{"compound": "BiSbTe3", "space_group": "P2/m", "system": "P on Te's site, an ordered alloy, on the 2n site with 1 Sb + 2 Bi neighbours at a mean 3.04 Å", "method": "r²SCAN+rVV10 with HSE06 band edges + a hydrogenic model with r²SCAN's band mass", "remark": "an unsure finite-size correction; spin-orbit coupling matters here, and is left out; this method missed its lab check", "transition level above valence band (0/-1) [eV]": 0.00, "transition level below conduction band (0/-1) [eV]": 0.60}
{"compound": "initially clean Cu(111) surface with I at a coverage of 1.5 × 10¹⁴ cm⁻²", "system": "recoil ejection of CuI from the surface, CuI with its shared ligands kicked outward normal to the surface, its Cu bonded to 9 surface Cu atoms and its I atoms making 2 bonds to surface Cu, Cu 2.22 Å under the uppermost atom, 0.66 nm², 0 K, one run at 5.343 eV recoil", "method": "r²SCAN molecular dynamics", "largest displacement in the slab (as the CuI comes clear) [Å]": 0.18}